Crystal; Symmetry; System; Theory; Result
(001)-oriented Ba2CoN2 surface; No. 139; 12.7 Å thick film; HSE06 hybrid DFT; magnetic moment 0.20 Bohr magnetons per atom
CoZnSn; -; thin (100)-oriented layer, around 10 Å in thickness, indices relative to the ordered structure's axes, outermost Co exchanged for Cu; DFT (PBEsol); workfunction 4.54 eV
(110)-oriented MnP-type nickel germanide surface; -; 5.8 Å thick film; DFT (PBEsol); workfunction 4.56 eV
TaNb6C3N4; No. 8; neutral niobium-site vacancy (site 4 of 6), supercell of 42 atoms; r2SCAN+SOC; average DOS within approximately ±0.4 eV of the Fermi level 0.376 states/eV per atom